DFT (PBEsol) gives C4 Hf2 Si1 Zr1(112̄0) surface (No. 156) (8.7 Å thick film) an electron affinity χ of 2.72 eV.

N12 predicts that Al1 Bi2 Ga1(112̄0) surface (No. 160) (6.7 Å thick film) (remark: doubtful) has a work function Φ of 4.10 eV.

DFT (r2SCAN) predicts that Br1 Cl1 K6 O2 (No. 65) has a cell parameter a of 10.22 Å, a b-axis lattice constant of 10.24 Å and a c lattice constant of 5.242 Å.

SCAN+rVV10 predicts that Ir4 Li3 Na1 Sn4 Ti4 (No. 215) has a conduction-band effective mass of 0.85 mₑ.

vdW-DF-cx gives a neutral missing Ba atom (next to 3 Ag) in Ag3 Au1 Ba8 (No. 166) (pure-element reservoirs, 24-atom supercell) (remark: doubtful: it includes the strain energy of another functional's geometry) an E_form of 1.70 eV.

DFT (PBEsol) predicts that Mo1 Nb1 Ta1 W1(110) surface (No. 216) (4.5 Å thick film) has a DOS within ~0.2 eV of EF of 1.396 states/eV per atom.

PET-OMat-S (machine-learned potential) predicts that Cs2 S4 Sn2 Sr1(100) surface (No. 12) (7.9 Å thick film) has a surface energy σ of 0.11 J/m².

BLYP gives Cu-site Ni in Al3 Cu1 Pt4 Sr2 (No. 115) (1 of 4 replaced) (remark: doubtful: it includes the strain energy of another functional's geometry) a substitution energy of 0.29 eV.

DFT (r2SCAN) gives a neutral Sn-on-S antisite (next to 1 Cd and 5 Pb) in Pb6CdSnS8 (P2/m) (32-atom cell, from the pure elements) an E_form of 3.19 eV.

DFT (r2SCAN) predicts that Cd1 Lu1 Ni4 (No. 216) has a DOS within ~0.4 eV of EF of 0.792 states/eV per atom.

DFT (r2SCAN) gives Cd3 Hg2 S1 Te4 (No. 1) a cell parameter a of 4.548 Å, a b-axis lattice constant of 6.396 Å and a c lattice constant of 12.04 Å.

DFT (PBEsol) predicts that the (110) surface of WPd2Ag (P4/mmm) (5.9 Å film) has a DOS within ~0.2 eV of EF of 0.516 states/eV per atom.

WC predicts that Ni-site Pb in gamma′-Ni₃Al (16.7% Pb doping) has a DOS within ~0.4 eV of EF of 0.587 states/eV per atom, a M_tot per cell of 0.000 μB and a largest local spin magnetic moment μ_spin of 0.000 μB.

hybrid DFT (HSE06) gives N3 Nb1 Sr2(001) surface (No. 15) (18.7 Å thick film) a nearest-neighbor distance averaged over all atoms of 2.124 Å, a vertical distance between the film's topmost and bottommost nuclei of 17.52 Å and a shortest interatomic distance of 1.840 Å.

r²SCAN+rVV10 predicts that a neutral missing Al atom (site 1 of 2) in Al2 In1 N4 Y1 (No. 82) (pure-element reservoirs, 40-atom supercell) (remark: doubtful: it includes the strain energy of another functional's geometry) has an E_form of 9.32 eV.

DFT (r2SCAN) gives a neutral Al antisite on the Zn site in Al1 Ga1 Se3 Te1 Zn1 (No. 1) (pure-element reservoirs, 35-atom supercell) an E_form of 1.23 eV.

DFT (r2SCAN) predicts that MnP-type PdSi(110) surface (No. 62) (4.4 Å thick film) has a nearest-neighbor distance averaged over all atoms of 2.350 Å, a vertical distance between the film's topmost and bottommost nuclei of 2.826 Å and a shortest interatomic distance of 2.323 Å.

DFT (PBEsol) predicts that Ag6 Ba1 Sr2(101̄0) surface (No. 191) (14.2 Å thick film) (remark: doubtful) has a DOS within ~0.2 eV of EF of 0.337 states/eV per atom.

DFT (PBEsol) gives Ag1 Fe2 Pd6(001) surface (No. 12) (7.6 Å thick film) a surface energy σ of 2.12 J/m².

hybrid DFT (HSE06) predicts that In-site Hf (site 2 of 4) in Al1 As3 In4 Sb2 (No. 1) (1 of 12 replaced) (remark: doubtful: the moment doesn't fit the electron count, so bands are partly filled on this k-mesh) has a calculated largest energy gap near the Fermi level of 0.660 eV, a calculated gap between the highest occupied and lowest unoccupied levels of 0.000 eV, a M_tot per cell of 0.500 μB and a largest local spin magnetic moment μ_spin of 0.194 μB.

DFT (PBEsol) gives Cr1 Mo2 Pd4 Pt4 W1 (No. 25) an E_form of -0.23 eV/atom.

DFT (r2SCAN) predicts that Ag2 Sn1 Y2(100) surface (No. 127) (3.8 Å thick film) has a nearest-neighbor distance averaged over all atoms of 3.019 Å, a vertical distance between the film's topmost and bottommost nuclei of 2.781 Å and a shortest interatomic distance of 3.010 Å.

r²SCAN+rVV10 gives B-site Ni in wurtzite BP (1 of 36 replaced) (remark: doubtful: the moment doesn't fit the electron count, so bands are partly filled on this k-mesh) a calculated gap between the highest occupied and lowest unoccupied levels of 0.000 eV.

HSE06+D3(BJ) predicts that Te-site P (site 3 of 4) in Bi1 Te2 (No. 12) (1 of 24 replaced) (remark: doubtful: the cell isn't fully relaxed) has a substitution energy of 1.11 eV.

AM05 predicts that Sb-site As (next to 4 Ga) in Al1 Ga3 Sb4 (No. 38) (1 of 16 replaced) has a calculated gap between the highest occupied and lowest unoccupied levels of 0.095 eV.

DFT (r2SCAN) predicts that a (001) surface slab of Al2 Cr1 (thickness ≈ 12 Å, In substituted for the outermost Al) has a magnetic moment per atom of 1.07 μ_B/atom.

DFT (PBEsol) gives Fe1 Sc1 Si1(100) surface (No. 139) (3.8 Å thick film) a magnetic moment per atom of 0.46 μ_B/atom.

HISS predicts that a neutral In antisite on the Rh site in In2 Rh1 (No. 140) (cell size N_atoms = 24) has a DOS within ~0.4 eV of EF of 0.349 states/eV per atom.

hybrid DFT (HSE06) gives a neutral Rb vacancy in Rb2ScInBr6 (R-3) (30-atom cell, from the pure elements) an E_form of 4.07 eV.

r²SCAN+rVV10 predicts that the (10-10) surface of CaMgSc2Zn4 (R-3m) (5.4 Å film) has a surface energy σ of 1.13 J/m².

hybrid DFT (HSE06) predicts that Ag1 Bi1 Se3 Sr1(010) surface (No. 11) (10.4 Å thick film) has a calculated bandgap energy of 2.16 eV.

DFT (LDA) predicts that Bi2 Mg1 Ni2 Zr1(110) surface (No. 122) (10.9 Å thick film) (remark: doubtful: it includes the strain energy of another functional's geometry) has a surface energy σ of 1.40 J/m².